barium zinc nitride (Ba6Zn2N) in P21/c, #14 / r²SCAN / plasma frequency 0.83 eV / rms Fermi velocity ⟨v_F²⟩^(1/2) 1.71 ×10⁵ m/s / product of resistivity and mean free path 137 ×10⁻¹⁶ Ω m² / smallest intraband plasma frequency 0.63 eV / maximum plasma energy ħω_p 0.98 eV / ρλ along the most favorable axis 110 ×10⁻¹⁶ Ω m²